| crystal | space group | case | method | result |
|---|---|---|---|---|
| LaAgOS | P4/nmm | - | MACE-MPA-0 (machine-learned potential) | formation energy -2.09 eV per atom |
| GaAs | - | (110) film, about 8 Å thick | PBEsol | electron affinity (EA) 4.04 eV |